First-principles data

Task: estimate the DFT (r2SCAN) result for Ca2(C2O4)Cl2·2H2O (C2/m).
Answer: rms displacement of C along the a axis at 298 K 0.078 Å, root mean square displacement (RMSD) of C along the crystallographic b axis at 298 K 0.083 Å, 298 K rms displacement ⟨u_c²⟩^(1/2) of carbon atoms 0.097 Å, rms displacement of O along the a axis at 298 K 0.097 Å, root mean square displacement (RMSD) of O along the crystallographic b axis at 298 K 0.096 Å and 298 K rms displacement ⟨u_c²⟩^(1/2) of oxygen atoms 0.117 Å